DFT results

DFT (PBEsol) predicts that tetragonal CoSi2Ti2 (100) in P4/mbm, no. 127 (film thickness 5.9 Å) has a density of states within about 0.2 eV of the Fermi level of 0.791 states/eV per atom.
MS2 gives rhombohedral AuBi2K5 in R-3m, no. 166 a calculated widest gap near the Fermi level of 0.486 eV and a calculated gap between filled and empty levels of 0.486 eV.
r2SCAN meta-GGA predicts that a Hg substitutional on In in trigonal Au2CoInPd in P3m1, no. 156 (1-in-6 replacement) has a density of states within about 0.4 eV of the Fermi level of 0.456 states/eV per atom, a net spin moment of the cell of 0.043 μB and a largest spin moment on one atom of 2.147 μB.
AM05 gives hexagonal Ru5Ta (10-10) in P-62m, no. 189 (film thickness 16.4 Å) (remark: doubtful: it includes the strain energy of another functional's geometry) a surface energy of 3.43 J/m2.